Simulation summary

Task: estimate the DFT (r2SCAN) result for Co25Ni4 in I-43m.
Answer: net magnetization 1.66 Bohr magnetons per atom